monoclinic P21/c HfO2 doped with 9.38% Si on the cation sites, fully relaxed, single Hf29Si3O64 SQS; HSE06 on r2SCAN+rVV10 geometries (remark: not checked against measurements; the polar phase is strongly distorted; the monoclinic phase is strongly distorted); energy relative to the polar Pca21 phase -52.8 meV per formula unit
t-phase HfO2 (P42/nmc) doped with 12.5% Al (cation-site basis) and 6.25% F (anion-site basis), fully relaxed, single Hf28Al4O60F4 SQS; DFT-r2SCAN (remark: the same calculation in r2SCAN+rVV10 missed its lab check; a more distorted form of the stress-free polar phase is lower; the tetragonal cell is distorted, and is tetragonal only on average); energy relative to the polar Pca21 phase -15.9 meV per formula unit
antipolar Pbca-ZrO2 with 18.8% of the host cations replaced by samarium and 4.69% of the oxygen sites left vacant to compensate, fully relaxed, single Zr26Sm6O61 SQS; DFT-r2SCAN (remark: not checked against measurements; the polar phase is strongly distorted; a more distorted form of the stress-free antipolar phase is lower); energy relative to the polar Pca21 phase 1.4 meV per formula unit
antipolar HfO2 (orthorhombic, Pbca, No. 61) with cation-site occupancies of 3.12% La and 3.12% Al and a compensating O-site vacancy fraction of 1.56%, fully relaxed, single Hf30LaAlO63 SQS; DFT-PBEsol (remark: not checked against measurements); energy relative to the polar Pca21 phase -18.8 meV per formula unit
co-substituted antipolar Pbca-ZrO2 with Y at a cation fraction of 6.25% and F at an anion fraction of 3.12%, fully relaxed, single Zr30Y2O62F2 SQS; DFT-PBEsol (remark: not checked against measurements); energy relative to the polar Pca21 phase -8.9 meV per formula unit
monoclinic P21/c ZrO2 doped with 3.12% C on the cation sites, fully relaxed, single Zr31CO64 SQS; DFT-r2SCAN (remark: not checked against measurements); energy relative to the polar Pca21 phase -52.4 meV per formula unit
tetragonal (P42/nmc) HfO2 with La on 6.25% of the cation sites, Sc on 6.25% of the cation sites and compensating vacancies on 3.12% of the O sites, stress-free, one quasi-random Hf28La2Sc2O62 cell; DFT-PBEsol (remark: the same calculation in r2SCAN+rVV10 missed its lab check; the tetragonal cell is distorted, and is tetragonal only on average); energy relative to the polar Pca21 phase -11.9 meV per formula unit
monoclinic (P21/c) HfO2 with La on 6.25% of the cation sites and Nb on 6.25% of the cation sites, stress-free, one quasi-random Hf28La2Nb2O64 cell; DFT (LDA) (remark: not checked against measurements); energy relative to the polar Pca21 phase -27.3 meV per formula unit
t-ZrO2 (space group P42/nmc) co-doped with 3.12% La and 3.12% Y on cation sites plus 1.56% compensating V_O per O site, fully relaxed, single Zr30LaYO63 SQS; DFT-r2SCAN (remark: the same calculation in r2SCAN+rVV10 missed its lab check); energy relative to the polar Pca21 phase 6.8 meV per formula unit
monoclinic (P21/c) HfO2 with Zr on 75% of the cation sites, stress-free, one quasi-random Zr24Hf8O64 cell; DFT-r2SCAN (remark: not checked against measurements); energy relative to the polar Pca21 phase -53.0 meV per formula unit
monoclinic Hf0.5Zr0.5O2 (P21/c) missing 1.56% of its O atoms, with the resulting vacancies uncompensated, fully relaxed, single Hf16Zr16O63 SQS; DFT (LDA) (remark: not checked against measurements); energy relative to the polar Pca21 phase -37.8 meV per formula unit
antipolar ZrO2 (orthorhombic, Pbca, No. 61) with cation-site occupancies of 6.25% Y and 3.12% Ge and a compensating O-site vacancy fraction of 1.56%, fully relaxed, single Zr29Y2GeO63 SQS; DFT-PBEsol (remark: not checked against measurements); energy relative to the polar Pca21 phase -5.3 meV per formula unit
antipolar o-ZrO2 (Pbca) with 6.25% anion-site N doping compensated by V_O on 3.12% of O sites, relaxed lattice, Zr32O58N4 simulation cell; r2SCAN+rVV10 (remark: not checked against measurements; the polar phase is strongly distorted; a more distorted form of the stress-free polar phase is lower); energy relative to the polar Pca21 phase -21.2 meV per formula unit
orthorhombic antipolar Hf0.5Zr0.5O2 (space group No. 61, Pbca) containing scandium on 6.25% and tantalum on 6.25% of its cation sites, fully relaxed, single Hf14Zr14Sc2Ta2O64 SQS; DFT (LDA) (remark: not checked against measurements); energy relative to the polar Pca21 phase -15.0 meV per formula unit
monoclinic (P21/c) Hf0.5Zr0.5O2 with La on 6.25% and Al on 6.25% of cation sites and compensating vacancies on 3.12% of O sites, fully relaxed, single Hf14Zr14La2Al2O62 SQS; DFT-r2SCAN (remark: not checked against measurements; the polar phase is strongly distorted); energy relative to the polar Pca21 phase -27.2 meV per formula unit
monoclinic (P21/c) HfO2 with La on 3.12% and Gd on 3.12% of cation sites and compensating vacancies on 1.56% of O sites, fully relaxed, single Hf30LaGdO63 SQS; DFT-PBEsol (remark: not checked against measurements); energy relative to the polar Pca21 phase -39.4 meV per formula unit
tetragonal P42/nmc HfO2 with Yb substituting 18.8% of the cation sites and charge-compensating vacancies on 4.69% of the O sites, fully relaxed, single Hf26Yb6O61 SQS; HSE06 on r2SCAN+rVV10 geometries (remark: the same calculation in r2SCAN+rVV10 missed its lab check; the polar phase is strongly distorted; a more distorted form of the stress-free polar phase is lower; the tetragonal cell is distorted, and is tetragonal only on average; nearer to cubic than to tetragonal); energy relative to the polar Pca21 phase -37.3 meV per formula unit
monoclinic (P21/c) ZrO2 with Y on 6.25% of the cation sites, Gd on 6.25% of the cation sites and compensating vacancies on 3.12% of the O sites, stress-free, one quasi-random Zr28Y2Gd2O62 cell; DFT-r2SCAN (remark: not checked against measurements; a more distorted form of the stress-free polar phase is lower); energy relative to the polar Pca21 phase -40.7 meV per formula unit
tetragonal (P42/nmc) Hf0.5Zr0.5O2 doped with Si on 3.12% of the cation sites, plus uncompensated vacancies on 1.56% of the O sites, fully relaxed, single Zr16Hf15SiO63 SQS; DFT-PBEsol (remark: the same calculation in r2SCAN+rVV10 missed its lab check); energy relative to the polar Pca21 phase 15.2 meV per formula unit
Hf0.5Zr0.5O2, tetragonal, S.G. P42/nmc, cation sites 12.5% Y and 12.5% Nb, fully relaxed, single Hf12Zr12Y4Nb4O64 SQS; DFT-r2SCAN (remark: the same calculation in r2SCAN+rVV10 missed its lab check); energy relative to the polar Pca21 phase -6.5 meV per formula unit
monoclinic (P21/c) HfO2 with C on 6.25% of the cation sites, stress-free, one quasi-random Hf30C2O64 cell; DFT-r2SCAN (remark: not checked against measurements); energy relative to the polar Pca21 phase -64.4 meV per formula unit
tetragonal P42/nmc Hf0.5Zr0.5O2 with Mn substituting 9.38% of the cation sites and charge-compensating vacancies on 4.69% of the O sites, fully relaxed, single Zr15Hf14Mn3O61 SQS; DFT-PBEsol (remark: the same calculation in r2SCAN+rVV10 missed its lab check; the tetragonal cell is distorted, and is tetragonal only on average; an electronic state is unsure); energy relative to the polar Pca21 phase -24.4 meV per formula unit
monoclinic P21/c Hf0.5Zr0.5O2 doped with 12.5% Sn on the cation sites, fully relaxed, single Hf14Zr14Sn4O64 SQS; DFT-PBEsol (remark: not checked against measurements); energy relative to the polar Pca21 phase -44.7 meV per formula unit
tetragonal (P42/nmc) ZrO2 with Ce on 6.25% of the cation sites, the dopants occupying adjacent cation planes in turn, normal to the c axis of the polar phase, relaxed lattice, Zr30Ce2O64 simulation cell; r2SCAN+rVV10 (remark: this method missed its lab check); energy relative to the polar Pca21 phase 13.8 meV per formula unit